Computed values

formula & symmetry & system & functional & result \\
\hline
SnCl2F & I4/mmm & - & B1WC & theoretical lowest direct band-gap energy E_dir 3.288 eV \\
BeCd2Se2Te & P3m1 & - & GGA-PBEsol & lowest optical-branch frequency at the BZ center (negative for an imaginary mode) 32.68 cm⁻¹ \\
SnZnAu2S4 & No. 121 & on the lattice of Ag2ZnSnS4 & r2SCANh & theoretical lowest direct band-gap energy E_dir 0.246 eV \\
Ga2Li3Ni3 & No. 47 & - & GGA-PBEsol & E_form -0.26 eV/atom \\